{"formula": "InAg3O2", "sg": "Cmme, no. 67", "xc": "DFT (r2SCAN)", "volume [Å³ per atom]": 18.5}
{"formula": "Ga3P2As", "sg": "I-4m2, no. 119", "xc": "DFT-PBE", "volume [Å³ per atom]": 21.8}
{"formula": "CdIn", "sg": "Pmmn, no. 59", "case": "(001) in-plane biaxial strain of -3%", "xc": "DFT-PBE", "calculated band gap [eV]": 0.00}
{"formula": "PbCdSe2", "sg": "P3m1, no. 156", "case": "pressurized to 2 GPa", "xc": "DFT-PBE", "volume [Å³ per atom]": 32.9}